First-principles data

Ta3TiC4 (Pm-3m, no. 221); PET-OMAD-S (machine-learned potential); volume per atom: 10.7 Å³/atom